Simulation summary

wurtzite GaN with Ca on 16.7% of the cation sites and Si on 16.7% of the cation sites, (0001) film at +2% biaxial strain, one quasi-random Ga32Ca8Si8N48 cell, single domain / LDA (remark: not checked against measurements) / elastic constant C11 251 GPa / elastic constant C12 101 GPa / elastic constant C13 98 GPa / elastic constant C33 265 GPa / elastic constant C44 81 GPa